Simulation summary

rSCAN gives rhombohedral AuLiH₂ (space group R3̄m, no. 166) (remark: doubtful: it includes the strain energy of another functional's geometry) a formation energy per atom of -0.27 eV/atom.